- amorphous B60N32Si8 at 2.116 g/cm³: r²SCAN+rVV10 (remark: a learned potential made the glass) phonon heat capacity Cv(500 K) in the harmonic approximation 1.35 J/g·K, phonon heat capacity Cv(600 K) in the harmonic approximation 1.48 J/g·K
- amorphous Si–Te–Se (37 at.% Si, 40 at.% Te and 23 at.% Se): r²SCAN+rVV10 (remark: a learned potential made the glass) phonon heat capacity Cv(500 K) in the harmonic approximation 0.301 J/g·K, phonon heat capacity Cv(600 K) in the harmonic approximation 0.305 J/g·K
- amorphous zinc germanium oxide (Ge/(Zn+Ge) = 0.21): r²SCAN+rVV10 (remark: a learned potential made the glass; this method failed its lab check; its conductivities tend to be low) κAF(600 K) 0.791 W m⁻¹ K⁻¹
- amorphous Ge–As–Te–Se (43 at.% Ge, 9 at.% As, 25 at.% Te and 23 at.% Se): r²SCAN+rVV10 (remark: a learned potential made the glass) material density 5.08 g/cm³
- amorphous silicon calcium boron aluminum oxide (Ca/(Si+Ca+B+Al) = 0.25, B/(Si+Ca+B+Al) = 0.19, Al/(Si+Ca+B+Al) = 0.15): r²SCAN+rVV10 (remark: a learned potential made the glass; this method failed its lab check; its conductivities tend to be low) κ at 300 K in the Allen-Feldman model 0.806 W m⁻¹ K⁻¹, heat diffusivity at 300 K 0.413 mm²/s
- amorphous AlMgO (atomic ratio Al:Mg:O = 28.6:14.3:57.1), tungsten on the aluminum site, site-averaged: HSE06 (remark: this method missed its lab check; a learned potential made the glass) vertical charge transition level above the VBM, charge +3 to +2 3.27 eV, vertical transition level (+3 → +2), depth below the conduction band minimum 1.90 eV, vertical charge transition level above the VBM, charge +2 to +3 0.33 eV, vertical transition level (+2 → +3), depth below the conduction band minimum 4.84 eV, vertical charge transition level above the VBM, charge +2 to +1 4.41 eV, vertical transition level (+2 → +1), depth below the conduction band minimum 0.77 eV
- amorphous tantalum niobium lanthanum oxide (Nb/(Ta+Nb+La) = 0.23, La/(Ta+Nb+La) = 0.17): r²SCAN+rVV10 (remark: a learned potential made the glass; this method failed its lab check; its conductivities tend to be low) κ at 300 K in the Allen-Feldman model 0.653 W m⁻¹ K⁻¹, heat diffusivity at 300 K 0.303 mm²/s
- amorphous SiON (36.5 at.% Si, 44.4 at.% O and 19 at.% N): r²SCAN+rVV10 (remark: a learned potential made the glass; the cells have voids) average Born effective charge of N -2.04 e, average Born effective charge of O -1.74 e, average Born effective charge of Si 3.18 e